{"formula": "Al2Ag2Se3Te", "sg": "C2", "xc": "GGA-PBE", "mean Ag-site bond distance (CN = 4) [Å]": 2.714}